First-principles data

hydrogen-passivated germanium (110) surface, reaction GeCl2(g) + H* → GeHCl2* (insertion in a surface bond) at a surface Ge atom, periodic surface cell, 1.36 nm²
functional: rev-vdW-DF2//r2SCAN+rVV10
remark: not checked against measurements
adsorption energy prior to reaction, negative for binding: -0.57 eV
ΔE_rxn from the separated reactants to the product: -0.80 eV